Calculated properties

B3LYP-D4/C-PCM run on the fourth transition state in the aqueous cleavage of the Sn-O bond of SnF3-OSi(OH)3 (a cluster model of a silicate of Sn) by HF2⁻, 3 further explicit waters, etchant at 1 mol/L, a path on which the metal first binds the new group; at this point: Sn-O breaks finished: tin–oxygen separation along the bond to the leaving group = 2.670 angstrom, imaginary frequency magnitude = 64 cm^-1
B3LYP-D4/C-PCM run on second transition state in the aqueous cleavage of the Sn-O bond of Sn(OH)3-OSn(OH)3 (a cluster model of SnO2) by HO2⁻ (keeping its O-O bond), 3 further explicit waters, etchant at 1 mol/L, a path on which the metal first binds the new group; at this point: H transfer finished: tin–oxygen separation along the bond to the leaving group = 2.152 angstrom, imaginary frequency magnitude = 456 cm^-1
ωB97X-D3(BJ) run on the gas-phase protolysis Sn(OH)3Cl + H2O → Sn(OH)4 + HCl finished: d(Sn–O) of the new bond in the first product = 1.94 angstrom, Mayer's bond order for the new tin-oxygen bond in the first-listed product = 1.00, Hirshfeld atomic charge of tin in product 1 = 0.82 e, length of the new hydrogen–chlorine bond in the second reaction product = 1.28 angstrom, Mayer bond index for the H-Cl bond formed in the second product = 0.99